DFT results

BaHo2O4 in Pnma; DFT-HSE06 (remark: 4f levels left out); computed E_gap 4.77 eV
Pb3(BO3)2 in C2/m; DFT-HSE06; computed E_gap 3.72 eV
Sb2Te3 in R-3m; HSE06 with spin-orbit coupling; computed E_gap 0.16 eV [observed: band gap 0.3 eV (300 K)]
Nd3S2Br5 in Pnma; GW (G0W0@r2SCAN) (remark: 4f levels left out); computed E_gap 4.75 eV
FeSnSbO6 in P-31c; DFT-HSE06; computed E_gap 3.54 eV
hexagonal InGaO3 in P63/mmc; DD-r2SCANH with spin-orbit coupling; computed E_gap 4.42 eV [observed: InGaO3 (β-Ga2O3 type, C2/m): band gap 3.3 eV (approximate)]
foordite (SnNb2O6); an optimally tuned hybrid with spin-orbit coupling; computed E_gap 3.05 eV [observed: optical gap 2.3 eV (powder, diffuse reflectance)]
Bi3AsSe3 in R3m; DFT-HSE06; computed E_gap 0.05 eV
Ca3Sn2O7 in Cmc21; DFT-HSE06; computed E_gap 4.45 eV
GaSb; DFT-HSE06; computed E_gap 0.88 eV [observed: band gap 0.67 eV (direct)]
BiOS in Cmce; DFT-HSE06; computed E_gap 1.08 eV
SnTe in Pnma; DFT-HSE06; computed E_gap 0.32 eV [observed: SnTe (Fm-3m): band gap 0.18 eV]